A Zn atom (bonded to 4 O at 1.94 to 2.19 Å; 2.5 Å from the defect's centre; 1.1 Å into the amorphous InGaZn4O7 from the interface) at an O vacancy with added H (charge +3; 1.0 Å into the amorphous HfO2 from the interface) in a stack of a-HfO₂/a-InGaZn₄O₇ stack was studied in HSE (remark: one small model of the interface; includes a wider rearrangement of the stack; atoms move off their sites; the passivant doesn't stay bonded at the defect), where its ground-state Zn partial charge from intrinsic atomic orbitals equals 1.49 e.
Within HSE, a Zn atom (bonded to 3 O at 1.90 to 1.92 Å; 2.7 Å from the defect's centre; 1.7 Å into the amorphous InGaZnO4 from the interface) at an O vacancy with added S (charge +6; 2.3 Å into the amorphous InGaZnO4 from the interface) in a stack of a-Al₂O₃/a-InGaZnO₄ stack (remark: one small model of the interface; includes a wider rearrangement of the stack; an unsure alignment; atoms move off their sites; the passivant doesn't stay bonded at the defect) is found to have a ground-state Zn partial charge from intrinsic atomic orbitals of 1.51 e.